Simulation summary

Calculations on a Re-for-Al substitution in AlN (charge +2, spin 1, about C3v symmetry, nucleus: Al with 4 N at 1.87 to 1.96 Å, 3.22 Å from the atom with the most spin, mean of 3 alike) with r2SCAN on HSE06 geometries yield a ²⁷Al quadrupolar coupling constant of 6.26 MHz and an atomic spin population (Voronoi partitioning) of 0.013 electrons.
Calculations on a defect pair of a N-for-O substitution and a Mg-for-Al substitution in θ-Al2O3 (charge +1, spin 1/2, on the O site with 3 Al at a mean 1.83 Å and the Al site with 6 O at a mean 1.93 Å, about C1 symmetry, nucleus: Al with 5 O at 1.87 to 1.93 Å and 1 N at 2.10 Å, 2.1 Å from the atom with the most spin) with PBEsol on HSE06 geometries yield a ²⁷Al quadrupolar coupling constant of 3.13 MHz and an atomic spin population (Voronoi partitioning) of 0.000 electrons.